First-principles data

BiIF$_2$ in P3m1 was studied in DFT-r2SCAN, where its formation enthalpy equals -1.79 eV/atom.
Within r²SCANh, RbHfAsS in R3m is found to have a formation enthalpy of -1.34 eV/atom.
NaTa$_{12}$Nb$_4$W$_5$TeSe in P4/nmm was studied in DFT-r2SCAN, where its formation enthalpy equals -0.17 eV/atom.
Within r²SCAN+rVV10, ordered In$_{0.25}$Ga$_{0.75}$Te in Pm is found to have a formation enthalpy of -0.41 eV/atom.
the lutetium cobalt boride LuCo$_4$B$_4$ in P4$_2$/n was studied in DFT-r2SCAN, where its formation enthalpy equals -0.44 eV/atom.
ordered KSb$_{0.5}$As$_{0.5}$ in P2$_1$/c was studied in r²SCAN+rVV10, where its formation enthalpy equals -0.58 eV/atom.
Within r²SCAN+rVV10, the potassium yttrium protactinium oxide KY$_2$PaO$_6$ in P$\bar{3}$m1 is found to have a formation enthalpy of -3.60 eV/atom.
Within DFT-r2SCAN, Zr$_2$ON$_2$ in Fddd is found to have a formation enthalpy of -2.22 eV/atom.